{"compound": "Ni8Pt", "space_group": "I4/mmm", "system": "double counting: fixed, bands: pbesol, kelvin: 600", "method": "PBEsol+DMFT at 600 K with a fixed double counting", "percentage of magnetic-ion-derived states at the poorer edge of the DMFT gap E_g, reported as 0 if E_g is zero or set by a wide band [%]": 0.00}
{"compound": "V2PdAu2", "space_group": "C2/m", "system": "double counting: fixed, bands: pbesol, kelvin: 600", "method": "PBEsol+DMFT at 600 K with a fixed double counting", "percentage of magnetic-ion-derived states at the poorer edge of the DMFT gap E_g, reported as 0 if E_g is zero or set by a wide band [%]": 0.00}
{"compound": "LiMn2O3", "space_group": "P-1", "system": "double counting: fixed, bands: pbesol, kelvin: 600", "method": "PBEsol+DMFT at 600 K with a fixed double counting", "percentage of magnetic-ion-derived states at the poorer edge of the DMFT gap E_g, reported as 0 if E_g is zero or set by a wide band [%]": 19}
{"compound": "half-Heusler TiPdSb", "system": "double counting: fixed, kelvin: 600", "method": "PBEsol+DMFT at 600 K with a fixed double counting", "percentage of magnetic-ion-derived states at the poorer edge of the DMFT gap E_g, reported as 0 if E_g is zero or set by a wide band [%]": 0.00}